First-principles data

SCAN+rVV10 run on Pt2Li (#227) finished: electronic DOS in a window of about ±0.2 eV centered on the Fermi energy = 0.336 states/eV per atom
r²SCAN run on AuInSn (#99), at 4 GPa (remark: doubtful: the k-mesh, or the interpolation on it, may be too coarse) finished: electronic DOS in a window of about ±0.2 eV centered on the Fermi energy = 0.448 states/eV per atom
LAK run on SrMg2Ag (#63) (remark: doubtful: the k-mesh, or the interpolation on it, may be too coarse) finished: electronic DOS in a window of about ±0.2 eV centered on the Fermi energy = 0.480 states/eV per atom
SCAN run on AgMnF3 (#221) finished: electronic DOS in a window of about ±0.2 eV centered on the Fermi energy = 0.180 states/eV per atom, spin polarization ratio near the Fermi energy = 75.03 %, maximum spin magnetic moment on a single atom = 4.519 μ_B
r2SCAN-L run on In2CoNiSn2 (#160) finished: electronic DOS in a window of about ±0.2 eV centered on the Fermi energy = 0.575 states/eV per atom
r²SCAN run on IrPd2Ge4 (#2), +2% uniaxial strain along [001] finished: electronic DOS in a window of about ±0.2 eV centered on the Fermi energy = 0.316 states/eV per atom, strain energy = 3.059 meV per atom, applied uniaxial stress (σ > 0 for tension) = 2.710 GPa
HSE run on PbHg2Te3 (#164) finished: electronic DOS in a window of about ±0.2 eV centered on the Fermi energy = 0.220 states/eV per atom
r²SCAN run on Ta6FeBi2 (#189), on the lattice of Zr6FeBi2 finished: electronic DOS in a window of about ±0.2 eV centered on the Fermi energy = 1.167 states/eV per atom
HSE run on Ru2RhAl (#123) finished: electronic DOS in a window of about ±0.2 eV centered on the Fermi energy = 0.541 states/eV per atom, mean Fermi speed = 6.295 10⁵ m/s
GGA-PBEsol run on Sr2DyBiO6 (#225), at 4 GPa finished: electronic DOS in a window of about ±0.2 eV centered on the Fermi energy = 0.357 states/eV per atom, spin polarization ratio near the Fermi energy = -98.39 %, maximum spin magnetic moment on a single atom = 4.894 μ_B
LAK run on Rh3IrAl4 (P4/mmm) finished: electronic DOS in a window of about ±0.2 eV centered on the Fermi energy = 0.255 states/eV per atom
GGA-PBEsol run on LaLuAsBi (#160), -1.5% biaxial strain in the (0001) plane finished: electronic DOS in a window of about ±0.2 eV centered on the Fermi energy = 0.213 states/eV per atom, mean Fermi speed = 5.854 10⁵ m/s, strain energy = 3.918 meV per atom, ⟨σ∥⟩ (tension positive) = -1.408 GPa
WC run on CuAg3 (#221) (remark: doubtful) finished: electronic DOS in a window of about ±0.2 eV centered on the Fermi energy = 0.341 states/eV per atom
r²SCAN run on Co4NiAl3 (#99), +1.12% shear strain between [001] and [100] finished: electronic DOS in a window of about ±0.2 eV centered on the Fermi energy = 0.470 states/eV per atom, spin polarization ratio near the Fermi energy = -26.55 %, maximum spin magnetic moment on a single atom = 2.038 μ_B
LDA run on Ca3ZnO (Pm-3m), -2% biaxial strain in the (110) plane finished: electronic DOS in a window of about ±0.2 eV centered on the Fermi energy = 0.778 states/eV per atom, strain energy = 6.169 meV per atom, ⟨σ∥⟩ (tension positive) = -2.402 GPa
GGA-PBEsol run on Zr5Te4 (#87), -4.5% biaxial strain in the (001) plane finished: electronic DOS in a window of about ±0.2 eV centered on the Fermi energy = 0.574 states/eV per atom, strain energy = 46.74 meV per atom, ⟨σ∥⟩ (tension positive) = -6.888 GPa
HSE run on LuZn2 (#191) finished: electronic DOS in a window of about ±0.2 eV centered on the Fermi energy = 0.487 states/eV per atom, mean Fermi speed = 7.075 10⁵ m/s
SOGGA run on Hf6NiGa2 (#189), -1% uniaxial strain along [0001] finished: electronic DOS in a window of about ±0.2 eV centered on the Fermi energy = 1.001 states/eV per atom, applied uniaxial stress (σ > 0 for tension) = -1.720 GPa
LDA run on ordered RhIn0.25Al0.75 (#123) finished: electronic DOS in a window of about ±0.2 eV centered on the Fermi energy = 0.351 states/eV per atom
GGA-PBEsol run on V2Au (#12), +0.5% biaxial strain in the (100) plane finished: electronic DOS in a window of about ±0.2 eV centered on the Fermi energy = 0.988 states/eV per atom, strain energy = 0.538 meV per atom, ⟨σ∥⟩ (tension positive) = 1.240 GPa
r²SCAN run on TaAsTe (#129), on the lattice of TaAsSe finished: electronic DOS in a window of about ±0.2 eV centered on the Fermi energy = 0.679 states/eV per atom
HSE run on tungsten diarsenide (#12), +2.4% biaxial strain in the (001) plane finished: electronic DOS in a window of about ±0.2 eV centered on the Fermi energy = 0.347 states/eV per atom
OFR2 run on ZrIrCo4 (#216) finished: electronic DOS in a window of about ±0.2 eV centered on the Fermi energy = 1.144 states/eV per atom, spin polarization ratio near the Fermi energy = -61.15 %, maximum spin magnetic moment on a single atom = 1.531 μ_B
PBEsol+SOC run on Mg3HfAu4 (P4/mmm) finished: electronic DOS in a window of about ±0.2 eV centered on the Fermi energy = 0.484 states/eV per atom